Zn2In2O5 [P63/mmc], +3% biaxial strain in the (0001) plane by PBEsol+D3 => energy relative to the unstrained structure 19.31 meV/atom, mean biaxial stress (tension positive) 7.564 GPa
wurtzite BeTe [P63mc], +1.5% biaxial strain in the (0001) plane by PBE => energy relative to the unstrained structure 3.901 meV/atom, mean biaxial stress (tension positive) 1.988 GPa
niobium oxide Nb2O5 [Cmmm], uniaxial [100] strain of +2.4%, laterally clamped by revPBE (remark: doubtful: it includes the strain energy of another functional's geometry) => energy relative to the unstrained structure -7.238 meV/atom
ordered Zn2Ge0.5Si0.5O4 [I-4], [100] axis strained uniaxially by +4.5% by MACE-MPA-0+D3(BJ) (machine-learned potential) => energy relative to the unstrained structure 4.879 meV/atom, σ (uniaxial, tension positive) 3.089 GPa
CuAu-ordered In0.5Ga0.5Sb, (110) biaxial strain, ε = -4.5% by PBE+D3 => energy relative to the unstrained structure 30.40 meV/atom, mean biaxial stress (tension positive) -3.495 GPa
PtPdNi2Si4 [Pm], +2.4% biaxial strain in the (010) plane by MACE-MPA-0 (machine-learned potential) => energy relative to the unstrained structure 7.963 meV/atom, mean biaxial stress (tension positive) 3.964 GPa
ordered Hg0.25Zn0.75S0.5Te0.5 [P3m1], (0001) biaxial strain, ε = -2% by Stillinger-Weber (force field) => energy relative to the unstrained structure 11.21 meV/atom, mean biaxial stress (tension positive) -3.754 GPa
MoSSe [P-6m2], (0001) biaxial strain, ε = +2% by PET-OMAD-S+D3(BJ) (machine-learned potential) => energy relative to the unstrained structure 11.00 meV/atom, mean biaxial stress (tension positive) 4.893 GPa